crystal	symmetry	method	electrons per atom (filled shells, Se 4p)	band centre from the valence band top (filled shells, Se 4p) [eV]	electrons per atom (filled shells, O 2p)	band centre from the valence band top (filled shells, O 2p) [eV]
Ca₃O₆Se	No. 14	r²SCAN	1.4	-5.77	5.1	-1.98